Calculated properties

compound & system & functional & remark & result \\
\hline
layer of N,N'-dimethylacetamidinate adsorbed on Ru(0001) & 1.59 nm² cell, Me-amd: N,N'-dimethylacetamidinate & rev-vdW-DF2 & - & work function (2.5 per nm²) 2.81 eV; mean Bader charge per adsorbate (2.5 per nm²) -0.46 e; work function (3.1 per nm²) 2.63 eV; mean Bader charge per adsorbate (3.1 per nm²) -0.48 e; work function (3.8 per nm²) 2.38 eV; mean Bader charge per adsorbate (3.8 per nm²) -0.50 e \\
AlCl adsorbed on Cu(111) & in-plane cell area 0.9 nm² & rev-vdW-DF2 & lies above a mixture of thinner and denser layers in rev-vdW-DF2 & work function (3.3 per nm²) 4.44 eV; mean Bader charge per adsorbate (3.3 per nm²) 0.71 e; work function (4.4 per nm²) 4.75 eV; mean Bader charge per adsorbate (4.4 per nm²) 0.74 e; work function (7.8 per nm²) 4.87 eV; mean Bader charge per adsorbate (7.8 per nm²) 0.58 e \\